DFT results

[GGA-PBEsol] molybdenum substituted for titanium at the coherent interface between C54-phase TiSi2(001) and oxygen-terminated alpha-quartz SiO2(0001), one solute in every 0.59 nm², 1:1 surface cells coincident, 0.1° twist, SiO2 lattice strained by -2.9% and -3.4%, axes ordered from a (shortest) to c (longest) (remark: not checked against measurements; an idealized interface, with no sites tried inside the SiO2): energy change on moving the solute from a substitutional site in bulk TiSi2 to the most stable segregation site = 0.14 eV
[r²SCAN] P_Si at the coincidence-site interface between C54 TiSi2(001) and WC-structure TaN(0001) terminated by Ta, substituting on the most open Si site, one solute atom per 1.38 nm², matched at 7:19 surface cells, rotated by 4.2°, TaN strained by -1.2% and -1.8%, with a the shortest axis and c the longest (remark: not checked against measurements; an idealized interface, with no sites tried inside the TaN; the host has moments that may be an artifact): E_seg relative to a substitutional site in bulk TiSi2 (negative if bound) = 0.12 eV
[r²SCAN] Ti→Al substitution at the coincident-site-lattice interface of C54 TiSi2(001) and body-centered cubic Ta(110), substituting on the most compressed Ti site, one solute atom per 1.18 nm², matched at 6:15 surface cells, rotated by 10.7°, Ta strained by 1.6% and 0.2%, with a the shortest axis and c the longest (remark: not checked against measurements; an idealized interface, with no sites tried inside the Ta): E_seg relative to a substitutional site in bulk TiSi2 (negative if bound) = -0.55 eV
[r²SCAN] substitutional W on a Ti site at the C54 TiSi2(001)/Si-terminated 3C-SiC(111) coincidence interface, solute on the Ti sublattice 0.8 Å from the interface plane, one solute atom per 0.59 nm² of interface, 3:7 surface-cell coincidence, in-plane rotation of 10.7°, in-plane strains of 1.6% and 1% in SiC, a the shortest and c the longest lattice vector (remark: not checked against measurements; an idealized interface, with no sites tried inside the SiC): E_seg relative to a substitutional site in bulk TiSi2 (negative if bound) = 0.92 eV
[r²SCAN] P substituting for Ti at the coincidence interface of C54 TiSi2(001) with N-terminated TiN(111), substituting for Ti 1.5 Å from the interface plane, one solute atom per 1.38 nm², matched at 7:19 surface cells, rotated by 4.2°, TiN strained by -3.1% and -3.6%, with a the shortest axis and c the longest (remark: not checked against measurements; an idealized interface, with no sites tried inside the TiN; the solute relaxes over 1 Å off that site): E_seg relative to a substitutional site in bulk TiSi2 (negative if bound) = -1.88 eV